First-principles data

Formula	Case	Theory	Remark	Vacuum level shift relative to the unmodified surface, referenced to the electrostatic potential deep in the slab [eV]
H-terminated Ge(111) (one H per top Ge atom) with 3.2 HCl per nm² adsorbed	1.25 nm² cell	rev-vdW-DF2//r²SCAN+rVV10	a rebuilt layer, which a real surface needn't reach; r2SCAN+rVV10 missed its lab check on level shifts	0.49